Relaxed structures from a DFT study of CH3OH adsorbed on Ir(211) precovered with 1.6 hfac per nm²

They can include metastable forms and reference structures, such as a clean host or a free molecule. Learned potentials proposed many of the starting structures, and made any amorphous part.

A slab (C16F18H7Ir120O7), relaxed in rev-vdW-DF2 with the first 60 atoms held:
168
Lattice="13.643 0 0 -2.7286 13.3674 0 0 0 27.5" pbc="T T F"
Ir 6.822 0 6
Ir -0.273 1.337 6
Ir 6.276 2.674 6
Ir -0.819 4.01 6
Ir 5.73 5.347 6
Ir -1.364 6.684 6
Ir 5.184 8.02 6
Ir -1.91 9.357 6
Ir 4.639 10.694 6
Ir -2.456 12.031 6
Ir 2.183 0.446 6.788
Ir 8.732 1.782 6.788
Ir 1.637 3.119 6.788
Ir 8.186 4.456 6.788
Ir 1.091 5.792 6.788
Ir 7.64 7.129 6.788
Ir 0.546 8.466 6.788
Ir 7.094 9.803 6.788
Ir 0 11.139 6.788
Ir 6.549 12.476 6.788
Ir 11.187 0.891 7.575
Ir 4.093 2.228 7.575
Ir 10.642 3.565 7.575
Ir 3.547 4.901 7.575
Ir 10.096 6.238 7.575
Ir 3.002 7.575 7.575
Ir 9.55 8.912 7.575
Ir 2.456 10.248 7.575
Ir 9.004 11.585 7.575
Ir 1.91 12.922 7.575
Ir 0 0 8.363
Ir 6.549 1.337 8.363
Ir -0.546 2.674 8.363
Ir 6.003 4.01 8.363
Ir -1.091 5.347 8.363
Ir 5.457 6.684 8.363
Ir -1.637 8.02 8.363
Ir 4.912 9.357 8.363
Ir -2.183 10.694 8.363
Ir 4.366 12.031 8.363
Ir 9.004 0.446 9.151
Ir 1.91 1.782 9.151
Ir 8.459 3.119 9.151
Ir 1.364 4.456 9.151
Ir 7.913 5.792 9.151
Ir 0.819 7.129 9.151
Ir 7.367 8.466 9.151
Ir 0.273 9.803 9.151
Ir 6.822 11.139 9.151
Ir -0.273 12.476 9.151
Ir 4.366 0.891 9.938
Ir 10.914 2.228 9.938
Ir 3.82 3.565 9.938
Ir 10.369 4.901 9.938
Ir 3.274 6.238 9.938
Ir 9.823 7.575 9.938
Ir 2.729 8.912 9.938
Ir 9.277 10.248 9.938
Ir 2.183 11.585 9.938
Ir 8.732 12.922 9.938
Ir 13.345 1.332 10.713
Ir 6.248 2.663 10.717
Ir 12.801 4.006 10.716
Ir 5.704 5.341 10.712
Ir 12.247 6.687 10.714
Ir 5.153 8.015 10.709
Ir 11.704 9.353 10.724
Ir 4.608 10.69 10.717
Ir 11.159 12.022 10.717
Ir 4.06 13.361 10.724
Ir 1.617 3.112 11.448
Ir 8.16 4.447 11.447
Ir 2.158 0.44 11.452
Ir 8.701 1.775 11.451
Ir 1.061 5.787 11.451
Ir 7.61 7.119 11.458
Ir 0.512 8.467 11.48
Ir 7.057 9.799 11.462
Ir -0.028 11.127 11.486
Ir 6.519 12.473 11.452
Ir 11.189 0.894 12.291
Ir 4.098 2.226 12.303
Ir 10.647 3.562 12.263
Ir 3.556 4.903 12.265
Ir 10.117 6.221 12.296
Ir 3.02 7.57 12.314
Ir 9.55 8.94 12.294
Ir 2.449 10.254 12.284
Ir 8.999 11.607 12.319
Ir 1.913 12.929 12.334
Ir 13.636 0.01 13.123
Ir 6.561 1.344 13.143
Ir -0.537 2.685 13.122
Ir 6.012 4.018 13.108
Ir -1.085 5.362 13.121
Ir 5.475 6.688 13.108
Ir -1.637 8.016 13.121
Ir 4.92 9.352 13.115
Ir -2.183 10.701 13.126
Ir 4.37 12.021 13.126
Ir 8.952 0.419 13.76
Ir 1.855 1.766 13.763
Ir 8.414 3.124 13.758
Ir 1.324 4.454 13.756
Ir 7.924 5.78 13.776
Ir 0.845 7.114 13.782
Ir 7.349 8.458 13.778
Ir 0.244 9.791 13.833
Ir 6.792 11.133 13.775
Ir -0.329 12.512 13.766
Ir 9.725 7.558 14.506
Ir 2.68 8.888 14.548
Ir 8.662 12.927 14.529
Ir 4.29 0.9 14.554
Ir 10.831 2.216 14.554
Ir 3.766 3.56 14.559
Ir 10.285 4.892 14.581
Ir 3.197 6.196 14.565
Ir 9.207 10.213 14.559
Ir 2.108 11.587 14.598
O -0.295 9.797 15.936
C 11.322 3.089 16.392
O 10.917 4.378 16.432
C 4.324 4.479 16.381
O 3.917 5.772 16.394
F 6.582 5.251 16.549
O 2.87 9.393 16.468
C 2.733 10.736 16.472
O 4.096 1.14 16.611
C 10.277 2.022 16.607
C 3.292 3.424 16.62
F -0.069 3.845 16.627
C 1.407 11.387 16.613
O 8.405 13.116 16.588
O 9.103 10.41 16.712
C 0.176 10.635 16.734
F 5.088 11.001 16.737
F 13.221 1.695 16.838
F 6.246 3.104 16.826
H 9.329 2.464 16.937
H 8.781 11.318 16.929
H 2.348 3.857 16.976
C 5.71 4.335 17.017
C 12.689 2.919 17.058
F 3.848 12.759 17.142
C 10.509 0.704 17.152
C 3.577 2.122 17.201
H 7.317 9.399 17.205
C 3.891 11.41 17.218
H 1.428 12.305 17.21
H 8.85 8.464 17.324
C 8.373 9.434 17.507
F -1.355 12.15 17.697
C -0.728 10.967 17.944
F -1.662 10.03 18.147
F 12.572 3.075 18.401
F 5.618 4.526 18.359
C 9.934 0.363 18.536
F 3.852 11.077 18.534
C 3.118 1.854 18.648
H 8.472 9.713 18.564
F 8.721 0.922 18.715
F 1.776 1.663 18.668
F 7.085 12.394 18.702
F -0.002 11.108 19.072
F 3.708 0.76 19.159
F 3.395 2.906 19.444
F 10.757 0.827 19.506
